* tetragonal Ir2AgZn9 [P4/mmm], Al-on-Zn substitution (site 1 of 4), 1 in 36: DFT-HSE06 (remark: doubtful: it includes the strain energy of another functional's geometry) substitution energy E_sub 0.08 eV
* trigonal ordered In0.625Ga0.375Se [P3m1], Si-on-In substitution (site 5 of 5), 1 in 15: r2SCAN+D4 (remark: doubtful: it includes the strain energy of another functional's geometry) substitution energy E_sub 1.96 eV
* monoclinic InGa7P2As6 [Cm], Sb-on-As substitution (site 3 of 6), 1 in 12: optB86b-vdW (remark: doubtful: it includes the strain energy of another functional's geometry) substitution energy E_sub 0.54 eV
* Li2BeSiTe4 [I-4], Al substituting for Be, 1 in 4: DFT-HSE06 (remark: doubtful: it includes the strain energy of another functional's geometry) substitution energy E_sub 0.95 eV
* tetragonal HgBa2CuO4 [P4/mmm], Au-on-Cu substitution, 1 in 4: DFT-PBEsol (remark: doubtful: two programs disagree under PBEsol) substitution energy E_sub 1.62 eV
* tetragonal MoGa3 [P42/mnm], Li-on-Ga substitution (3-fold site), 1 in 24: DFT-PBEsol substitution energy E_sub 1.11 eV
* hexagonal K2Mo3As3 [P-6m2], P-on-As substitution (site 1 of 2), 1 in 12: DFT-PBEsol substitution energy E_sub -0.20 eV
* rhombohedral Ca3Ag2Al7 [R-3m], Cd-on-Ag substitution, 1 in 8: r2SCAN+SOC substitution energy E_sub 0.39 eV
* cubic TiMnRuAl [F-43m], Zn-on-Mn substitution, 1 in 8: r2SCAN+rVV10 (remark: doubtful: it includes the strain energy of another functional's geometry) substitution energy E_sub -0.09 eV
* SrAg2SiTe4 [I222], In substituting for Si, 1 in 4: DFT-r2SCAN substitution energy E_sub -0.61 eV
* tetragonal Sc2CoGa [P4/mmm], Al-on-Co substitution, 1 in 8: DFT-r2SCAN substitution energy E_sub -0.22 eV
* orthorhombic Ni2PO5 [Fddd], C-on-P substitution, 1 in 4: DFT-r2SCAN substitution energy E_sub 6.35 eV
* MoSi2-type Ti2Pd [I4/mmm], Rh-on-Ti substitution, 1 in 18: DFT-r2SCAN substitution energy E_sub -0.05 eV
* rhombohedral SnS2 [R-3m], W-on-Sn substitution (site 1 of 2), 1 in 12: DFT-HSE06 (remark: doubtful: it includes the strain energy of another functional's geometry) substitution energy E_sub 0.77 eV
* tetragonal Zr2TaRh [P4/mmm], W-on-Ta substitution, 1 in 8: PET-MAD-S 1.6 (machine-learned potential) substitution energy E_sub 0.03 eV
* monoclinic Bi2Se3O10 [C2/c], Au-on-Se substitution (4-fold site), 1 in 6: MS1 (remark: doubtful: it includes the strain energy of another functional's geometry) substitution energy E_sub 5.62 eV
* cubic CaTiF6 [Fm-3m], Cl-on-F substitution, 1 in 24: SOGGA (remark: doubtful: it includes the strain energy of another functional's geometry) substitution energy E_sub 2.74 eV
* K2NaAg3C6N6 [P-31m], Si substituting for C, 1 in 12: optB86b-vdW (remark: doubtful: it includes the strain energy of another functional's geometry) substitution energy E_sub 1.45 eV
* CaPd2Zn2 [P4/mbm], Ag substituting for Pd, 1 in 12: PET-OMat-S (machine-learned potential) substitution energy E_sub 1.11 eV
* Ru7B3 [P63mc], O substituting for B, 1 in 12: DFT-PBEsol substitution energy E_sub 1.41 eV
* tetragonal Co2B [I4/mcm], N-on-B substitution, 1 in 8: DFT-HSE06 (remark: doubtful: the cell isn't fully relaxed) substitution energy E_sub 1.85 eV
* rhombohedral Ba4IrO6 [R-3c], Rb-on-Ba substitution (8-fold site), 1 in 16: DFT-r2SCAN (remark: doubtful: the cells may differ in a second way, such as a distortion that only some of them made, so their differences needn't come from the stated change) substitution energy E_sub 2.60 eV
* chalcopyrite ZnSnSb2, Be-on-Zn substitution, 1 in 8: SOGGA11 (remark: doubtful: it includes the strain energy of another functional's geometry) substitution energy E_sub -0.09 eV
* tetragonal RuAl3 [P42/mnm], In-on-Al substitution (9-fold site), 1 in 24: DFT-HSE06 (remark: doubtful: it includes the strain energy of another functional's geometry) substitution energy E_sub 0.81 eV